Calculated properties

bare Ru(0001), Si(NCO)4 adsorbed on a full inhibitor layer of (dimethylamino)trimethylsilane (bound by SiMe3(NMe2) → SiC5H14N* + ½ H2; 1.9 per nm²), 1.57 nm² cell by r2SCAN+rVV10 (remark: not checked against measurements) => adsorption energy for molecular (undissociated) adsorption, negative if favourable -0.56 eV